Sn₅GeSe₆ [#12], neutral Sn-on-Se antisite defect (site 2 of 2), 36 atoms per supercell | PBEsol | calculated gap between filled and empty levels 0.000 eV
HfNb₂Mo₈ [#12], (001)-oriented surface, 20.6 Å thick film | PBEsol | surface energy 3.34 J/m²
ordered SnS₀.₅Se₁.₅ [#166], nanosheet, 2-layer-thick film | MS-B86bl | ionization potential 6.12 eV
Bi5Sb3S12 [Pm] | M06-2X | calculated band gap 4.07 eV
TaIr [P4/mmm], (110) surface, 10.1 Å film | r²SCAN | mean distance to the nearest neighbour 2.763 Å | distance between the film's outermost nuclei 8.088 Å | shortest distance between two atoms 2.720 Å
SrRuPF [#129] | PET-MAD-S 1.6 (machine-learned potential) | lowest optical phonon at the zone centre (negative if imaginary) 72.65 cm⁻¹
Ir₂Cu₃Al₃ [#156] | SevenNet-0 (machine-learned potential) | elastic constant C44 18.29 GPa | Poisson's ratio (Hill average) 0.387 | longitudinal speed of sound in a polycrystal 4.043 km/s | transverse speed of sound in a polycrystal 1.735 km/s | elastic Debye temperature 238.9 K
Pd₉Au₂Ag [#123], substitutional In impurity at the Au site, 25% In substitution | HSE06 | density of states within about 0.4 eV of the Fermi level 0.693 states/eV per atom
Al3As2Sb [P63mc], neutral Al vacancy (next to 4 As), 48-atom cell | r²SCAN (remark: doubtful: the moment doesn't fit the electron count, so bands are partly filled on this k-mesh) | net spin moment of the cell 0.778 μB | largest spin moment on one atom 0.247 μB
In₂AlPAs₂ [#119], (100)-oriented surface, 8.3 Å thick film | PBEsol | electron affinity 4.05 eV
MnFePdNi [P3m1] | PBEsol (remark: doubtful) | energy of formation 0.06 eV per atom
Ba₂CaRuO₆ [#87], substitutional S impurity at the O site (site 1 of 2), 16.7% S substitution | AM05 (remark: not the ground state) | density of states within about 0.4 eV of the Fermi level 0.469 states/eV per atom | spin polarisation near the Fermi level 48.37 % | net spin moment of the cell 1.995 μB | largest spin moment on one atom 1.138 μB
IrSn [#164], substitutional Ge impurity at the Ir site, 1 of 18 replaced | PBEsol (remark: doubtful) | substitution energy 0.42 eV
lead diselenide (PbSe₂) [#205], substitutional Te impurity at the Se site, 1 of 16 replaced | PET-MAD-S 1.6 (machine-learned potential) | substitution energy 0.17 eV
ScNiAl2 [Cmcm], (001) surface, 6.6 Å film | r²SCAN+rVV10 | surface energy 2.25 J/m²
Fr₂Se [#225], (110)-oriented surface, 6.0 Å thick film | HSE06 | mean distance to the nearest neighbour 3.537 Å | distance between the film's outermost nuclei 3.277 Å | shortest distance between two atoms 3.537 Å